DFT results

Within revPBE, the (110) surface of MgAg in Pm-3m (6.9 Å film) is found to have a surface energy per unit area of 0.84 J/m^2.
A (11-20)-oriented surface of wurtzite GaP (3.8-Å-thick slab) was studied in rSCAN (remark: doubtful: it includes the strain energy of another functional's geometry), where its surface energy per unit area equals 0.67 J/m^2. Measurements on GaP (F-43m) find a surface energy of 1.5 J/m² (single crystal, (110) face, indentation bend fracture).
Within PBE, a (110)-oriented surface of rock-salt LuS (7.5-Å-thick slab) (remark: doubtful: it includes the strain energy of another functional's geometry) is found to have a surface energy per unit area of 1.08 J/m^2.
Within PET-OMAD-S (machine-learned potential), a (010)-oriented surface of In3PAsSb in Cm (8.7-Å-thick slab) is found to have a surface energy per unit area of 0.50 J/m^2.